Task: estimate the HSE result for tetragonal CaMgSi2P4 (space group No. 82).
Answer: formation energy -0.6 eV/atom

Q: What does GGA-PBEsol give for tetragonal URh2Si2 (space group No. 139) (+1.2% equibiaxial strain in (110))?
A: The strain normal to the (110) plane is -0.518 %.

Task: estimate the LDA result for YSc2Ge4 (space group Immm) (on the lattice of YSc2Si4).
Answer: density of states within about 0.2 eV of the Fermi level 0.322 states/eV per atom

Q: What does r²SCAN give for orthorhombic Ti7CoCu8 (space group No. 25)?
A: The density of states within about 0.4 eV of the Fermi level is 0.621 states/eV per atom.

Task: estimate the WC result for monoclinic Sc6BC (space group No. 10) (+1.6% equibiaxial strain in (001)).
Answer: density of states within about 0.2 eV of the Fermi level 1.271 states/eV per atom

Q: What does r²SCAN give for tetragonal Eu4Sb2O (space group No. 139) (+2.4% equibiaxial strain in (001))?
A: The net magnetic moment is 4.0 μB/atom.

Q: What does TASK give for orthorhombic BeHg3SeTe3 (space group No. 38) (at a pressure of 2 GPa)?
A: The onset of strong absorption (10 per μm) is 2.074 eV, the reflectance at 589 nm is 31.09 %, the refractive index at 589 nm is 3.441, the extinction coefficient at 589 nm is 0.500, the refractive index at 193 nm is 2.189 and the extinction coefficient at 193 nm is 1.632.

Task: estimate the GGA-PBEsol result for tetragonal YZnSbO (space group No. 129).
Answer: volume 19 Å³/atom

Task: estimate the EAM (force field) result for rhombohedral Ta6W (space group No. 148).
Answer: shear modulus (Hill average) 77.07 GPa, Young's modulus (Hill average) 205.7 GPa, elastic constant C11 318.1 GPa, elastic constant C12 156.2 GPa, elastic constant C13 145.1 GPa and elastic constant C33 336.1 GPa

Task: estimate the r²SCAN result for orthorhombic Ba2CaAu (space group No. 59) ((100) in-plane biaxial strain of -2.4%, no out-of-plane cell relaxation).
Answer: theoretical band gap 0.0 eV

Task: estimate the HSE result for rhombohedral InGa5B2P8 (space group No. 160) ([0001] axis strained uniaxially by +1.6%).
Answer: theoretical band gap 0.8 eV

Task: estimate the TM result for hexagonal CaMgOS (space group No. 186).
Answer: mean electron effective mass 0.35 m_e

Q: What does r²SCAN give for cubic RePd12 (space group No. 204) (remark: without LO-TO splitting)?
A: The highest zone-center phonon frequency is 227 cm-1.

Task: estimate the LDA result for P4S9 (space group P21/c) (+1% uniaxial strain along [100]).
Answer: theoretical smallest direct gap 2.406 eV

Q: What does MACE-MPA-0+D3(BJ) (machine-learned potential) give for LiCd2GaSe4 (space group I-42m)?
A: The lowest optical phonon at the zone centre (negative if imaginary) is 50.58 cm⁻¹.

Task: estimate the SevenNet-0 (machine-learned potential) result for tetragonal SrNi2Pb2 (space group No. 139) (remark: doubtful: it relaxed to a cell whose proportions differ from the given one's by over 8%; without LO-TO splitting).
Answer: highest zone-center phonon frequency 165 cm-1

Q: What does r²SCAN give for orthorhombic Cr2CoB2 (space group No. 71)?
A: The volume is 9 Å³/atom.

Task: estimate the PET-OMAD-S (machine-learned potential) result for monoclinic BaIn4Sb2 (space group No. 12).
Answer: bulk modulus 36 GPa

Q: What does HSE give for cubic HfFe5 (space group No. 216) ((001) in-plane biaxial strain of +2%, no out-of-plane cell relaxation)?
A: The density of states within about 0.2 eV of the Fermi level is 0.178 states/eV per atom, the spin polarisation near the Fermi level is 52.27 % and the largest spin moment on one atom is 3.158 μB.

Q: What does revTPSS give for orthorhombic VRh (space group No. 65) ([010] axis strained uniaxially by -0.75%)?
A: The density of states within about 0.2 eV of the Fermi level is 0.732 states/eV per atom and the mean Fermi velocity is 2.790 10⁵ m/s.

Q: What does HSE give for Na2Ta2Se3S (space group P3m1) (-2% biaxial strain in the (0001) plane)?
A: The theoretical band gap is 0.9 eV.

Q: What does r²SCAN give for Co4Pd3Pt2 (space group C2/m)?
A: The density of states within about 0.2 eV of the Fermi level is 0.743 states/eV per atom, the spin polarisation near the Fermi level is -64.77 % and the largest spin moment on one atom is 2.174 μB.

Q: What does vdW-DF give for orthorhombic Cs2PdTe2 (space group No. 71)?
A: The hole mass (harmonic mean over directions) is 0.681 m_e.

Task: estimate the GGA-PBEsol result for tetragonal CrIr2Ni9 (space group No. 123).
Answer: volume 11 Å³/atom

Task: estimate the LDA result for GaAlPSb (space group P3m1).
Answer: shear modulus (Hill average) 36.26 GPa, Young's modulus (Hill average) 91.98 GPa, elastic constant C11 114.3 GPa, elastic constant C12 44.63 GPa, elastic constant C13 31.76 GPa and elastic constant C33 153.0 GPa

Task: estimate the LDA result for YAgSi (space group P63/mmc).
Answer: density of states within about 0.2 eV of the Fermi level 0.388 states/eV per atom

Task: estimate the GGA-PBEsol result for monoclinic CeSb5 (space group No. 12).
Answer: volume 26 Å³/atom

Task: estimate the r²SCAN result for BaSrZr2O6 (space group Pmma) (Pmma order with 67% unlike pairs).
Answer: formation energy -3.6 eV/atom

Task: estimate the EAM (force field) result for tetragonal TiMo2Cu (space group No. 99) (remark: doubtful: it relaxed to a cell whose proportions differ from the given one's by over 8%).
Answer: volume 15 Å³/atom

Task: estimate the SG4 result for orthorhombic Ti3PtB4 (space group No. 47) (in the unit cell of V3PtB4).
Answer: density of states within about 0.2 eV of the Fermi level 0.366 states/eV per atom

Q: What does r²SCAN give for tetragonal Pb4MnSe4Te (space group No. 82)?
A: The mean electron effective mass is 0.27 m_e.

Q: What does RPA@r2SCAN give for monoclinic CdGeP2 (space group No. 8) (remark: doubtful: it includes the strain energy of another functional's geometry)?
A: The formation energy is 0.0 eV/atom.
Experimentally, CdGeP2 (I-42d) has a formation enthalpy of -97.2 kJ/mol.